Computed values

Ba4AsBr2Cl3 (Imm2)
functional: LAK
remark: doubtful: it includes the strain energy of another functional's geometry
mixing energy relative to Ba4AsBr5 and Ba4AsCl5 in the Immm structure: 10.18 meV/atom